Computed values

gas-phase reaction InCl2(NHiPr) → InHCl2 + HN=CMe2; ωB97M(2)//PBE0-D3(BJ) (remark: not checked against measurements); enthalpy of activation at 298 K (one step): 134.3 kJ mol⁻¹
surface decomposition of SiFI2* to SiFI* + I* on the Si termination of TaSi2(10-12); rev-vdW-DF2; silicon-iodine distance in the activated complex (bond being broken): 3.38 Å; rigid-slab imaginary frequency at the first-order saddle point, given as a positive number: 44 cm-1; q_ads(TS), net Bader charge: -0.52 e; ZPVE correction to the forward barrier height: -0.01 eV
gaseous Si(OMe)4, name: tetramethoxysilane; ωB97X-D3(BJ); stockholder (Hirshfeld) charge on Si: 0.55 e; partial charge on each coordinated methoxy group in the Hirshfeld scheme: -0.14 e
pristine (111) facet of Cu, ordered monolayer of the phosphonic acid C6H2F5O3P (R-PO(OH)2 → RPO3H* + ½ H2, R = pentafluorophenyl), 3.04 molecules per nm², 1 per cell; BEEF-vdW on rev-vdW-DF2 geometries (remark: this kind of calculation missed its lab check; such changes were mostly too negative); work function difference (coated minus uncoated): 0.11 eV
a-InGaZnO4, In atom (bonded to 5 O at 2.06 to 2.34 Å), defect-free, quenched sample 5; LAK on r2SCAN geometries (remark: such values missed their lab check, which had only other elements; a learned potential made the glass); C_Q(¹¹⁵In): 193 MHz
gaseous Cu(PF3), name: (trifluorophosphine)copper; ωB97M-V without VV10//ωB97X-D3(BJ) (remark: not checked against measurements); mean static electronic polarizability ⟨α⟩: 11.5 Å3
NiSi2 (space group Fm-3m), randomly placed interstitial H atoms, 12.1 per 100 lattice sites; PBEsol (remark: many defects may have changed form on relaxing; not fully relaxed); typical H–H nearest-neighbor distance: 3.68 Å; typical distance d(H–Ni) to the closest Ni atom: 2.64 Å; typical distance d(H–Si) to the closest Si atom: 1.61 Å; typical Ni–Ni nearest-neighbor distance: 3.72 Å; typical distance d(Ni–Si) to the closest Si atom: 2.29 Å; typical Si–Si nearest-neighbor distance: 2.59 Å
gas-phase reaction Si(CH3)3(NHSi(CH3)3) + B(OH)(OSiH3)2 → Si(CH3)3(OB(OSiH3)2) + Si(CH3)3(NH2), second reactant: a molecular model of boron's hydroxyl; surface modeled: silica; transition-state theory with Eckart tunneling on PW6B95-D3(BJ)//ωB97X-D3(BJ) (remark: not checked against measurements); log10 of the high-pressure-limit rate constant (cm³ molecule⁻¹ s⁻¹) at 100 °C: -27.3; log10 of the high-pressure-limit rate constant (cm³ molecule⁻¹ s⁻¹) at 200 °C: -25.1; log10 of the high-pressure-limit rate constant (cm³ molecule⁻¹ s⁻¹) at 300 °C: -23.7; log10 of the high-pressure-limit rate constant (cm³ molecule⁻¹ s⁻¹) at 400 °C: -22.7